DFT results

| Crystal | Symmetry | System | Theory | Remark | Result |
|---|---|---|---|---|---|
| Ti_5 on Si(111):CH3, one CH3 per outermost Si atom | - | most stable cluster geometry obtained, surface reaction not included | rev-vdW-DF2 | the same calculation in r2SCAN+rVV10 missed its lab check; an atom lies within the surface; may include a change of the surface itself; includes the cost of raising sunken adatoms to the surface; rests on an intact structure that is metastable against reacting with the surface | cluster binding energy per atom vs. separated adatoms on the surface (positive = bound) 0.53 eV; detachment energy of one atom to an isolated adatom 1.80 eV |
| wurtzite ZnO | P63mc | Sn on Zn's site next to a vacancy of Zn, charge +1, spin 1/2, about C1 symmetry, nucleus: Zn with 4 O at 1.93 to 2.00 Å, 2.0 Å from the atom with the most spin | DD-PBE0 on HSE06 geometries | the isotropic part lacks core polarization | a_iso(⁶⁷Zn) -19.1 MHz; axial component (A∥ − A_iso)/2 of the ⁶⁷Zn hyperfine tensor -1.84 MHz |
| bare NiSi(010), in the setting Pnma, whose b is the shortest axis | - | surface Ni atom (bonded to H and 4 Si, and to B of the adsorbate; 0.3 Å above the adsorbate-free surface's top heavy atom; one of 2 alike) beside intact adsorbed B2H6, coverage 0.89 per nm² | r2SCAN ΔSCF on r2SCAN+rVV10 geometries | its lab check passed, but had no case like this; the thin slab distorts; the surface is metastable, as it has a lower form; at best metastable, as a reacted form is lower; a bond of the surface opens | Ni 2p3/2 binding energy shift relative to the substrate peak -0.75 eV; Ni 2p3/2 core-level shift excluding final-state screening, relative to the same line of the substrate -0.71 eV; final-state component of the Ni 2p3/2 CLS (referenced to the substrate line) -0.04 eV |
| a-InGaZnO (In:Ga:Zn = 2:1:1) | - | O atom (bonded to 2 In and 2 Ga at 1.91 to 2.40 Å), no defects, quench #4 | r2SCAN | such values missed their lab check; a learned potential made the glass | ¹⁷O quadrupole coupling constant (C_Q) 1.18 MHz; quadrupolar asymmetry parameter η_Q 0.79 |
| gaseous ZrI2 | - | name: zirconium diiodide | B2GP-PLYP-D3(BJ)//ωB97X-D3(BJ) | not checked against measurements; probably a little low, as the bonds to iodine come out too short | electron affinity at the fixed neutral geometry 1.46 eV |
| rutile SnO2 | - | point defect V_Sn, charge -1, spin 1/2, about C1 symmetry, nucleus: Sn with 6 O at 2.00 to 2.26 Å, 3.07 Å from the atom with the most spin | HSE06 | the state is in doubt | net spin within the atom's Voronoi cell 0.000 electrons; l = 0 projected spin population in the atom's PAW sphere -0.001 electrons; integrated p spin density inside the atomic PAW sphere -0.001 electrons; integrated d spin density inside the atomic PAW sphere 0.001 electrons; f component of the site's PAW-sphere spin magnetisation 0.001 electrons |
| the reaction AlH2(dmap)* → AlH2* + dmap* on Cu(111) | - | dmap: 1-dimethylamino-2-propoxide | rev-vdW-DF2 | this method puts whole depositions too far uphill | reaction energy with each species adsorbed separately 1.30 eV |
| clean Ge(100)-p(2×2) surface with asymmetric dimers | - | Cl atom (bonded to Ge of the surface) of reacted SiHCl3 (split into Cl2HSi (on Ge) and Cl (on Ge)), coverage 0.78 × 10¹⁴ cm⁻² | PBEsol ΔSCF on r2SCAN+rVV10 geometries | its lab check passed, but had no case like this; other products may be lower | Cl 2p3/2 BE (vs. E_vac of the adsorbate-free surface, one-point calibration to experiment) 203.11 eV |
| clean Si(001)-2×1, strained by −3.0% in its plane | - | reaction As (second layer) + Si (top layer) → As (top layer) + Si (second layer) (direct exchange between the top two layers; the two bonded atoms swap places directly, with no adatom or vacancy to help), 2.22 nm² cell | r2SCAN+rVV10 | a bare dimer is flat rather than buckled in some state | ZPE correction to the barrier -0.01 eV; difference in zero-point energy between products and reactants (products minus reactants) 0.02 eV |
| the reaction Al(CH3)F* → Al(CH3)* + F* on Mo(110) | - | - | r2SCAN+rVV10//rev-vdW-DF2 | this method puts whole depositions too far uphill | reaction energy with each species adsorbed separately 0.09 eV |
| α-cristobalite SiO2(101) with 4.9 single silanols per nm² | - | band of the bend of OH bonded to Si (the higher in wavenumber of 2 such; one mode per cell) at the reacting site after the step Hf-O-H* + SiCl4 → Hf-O-SiCl3* + HCl (earlier: HfCl4 binds at O-H and loses Cl as HCl, then H2O replaces the grafted group's Cl with OH, releasing HCl (three times)), 1.6 nm² cell | PBEsol | not checked against measurements; a dipole slope is far from the other methods'; the product may have lower forms; rough, from few k-points | IR intensity per cell summed over both in-plane directions 68 km/mol |
| wurtzite AlN with Sr on 4.17% of the cation sites and Zr on 4.17% of the cation sites | - | stress-free, one quasi-random Al44Sr2Zr2N48 cell, single domain | HSE06 | not checked against measurements | e33 1.71 C m⁻²; e31 -0.59 C m⁻²; e15 -0.36 C m⁻²; e31,f piezoelectric coefficient of a substrate-clamped film -1.19 C m⁻² |
| zincblende SiGe | - | (P_Ge–P_Si) defect complex, an ordered alloy, charge 0, atom: Si with 1 P at 2.26 Å and 3 Ge at 2.38 to 2.42 Å, 2.3 Å from the defect | PBEsol ΔSCF on r2SCAN geometries | such values missed their lab check; one k-point can split like atoms by about 0.3 eV; the frozen core may make Si's shifts 10 to 20% too large | Si 2p BE shift vs. pristine crystal 0.29 eV |
| the intermediate in the aqueous oxidation of the Si-H bond of Si-H at a corner of a ten-atom cage cut from silicon and capped with H, as on a (111) face (a cluster model of silicon) by HO2⁻ | - | 3 further explicit waters, etchant at 1 mol/L, multistep oxidation; at this point: adduct | B3LYP-D4/C-PCM | - | Si–H distance to the leaving group 1.498 Å; Si–O bond distance (new bond) 1.863 Å; ∠(new bond, bond to LG) 92 ° |
| α-Al2O3 | R-3c, #167 | point defect P_O, lowest-energy configuration for each charge state | HSE06 | not checked against measurements | relaxation volume of the defect with charge +1, electron chemical potential at the VBM 16.2 Å³; charge-state +1 relaxation volume, Fermi level pinned to the conduction band edge 24.4 Å³; linear strain dependence of the formation energy under in-plane biaxial tension on (001), defect charge +1, Fermi level pinned at the valence band edge -378 meV/%; strain derivative of the defect formation energy for uniaxial stress along [100] (tensile strain positive), charge state +1, E_F at the VBM, minimum over defect orientations -152 meV/%; max ∂E_form/∂ε for [100] uniaxial stress, tension positive, maximum taken over orientations, charge state q = +1, ε_F = VBM -107 meV/% |
| clean Ru(0001) | - | phenol adsorbed, A = 1.01 nm² per cell | r2SCAN+rVV10 | - | change in the surface-normal dipole moment per cell on adsorption, positive if its positive end is on the vacuum side 0.64 e Å; Δφ on adsorption -1.18 eV; zero-point vibrational energy correction to E_ads -0.07 eV; harmonic ΔS of adsorption at 250 °C and 1 bar -197 J/(mol K) |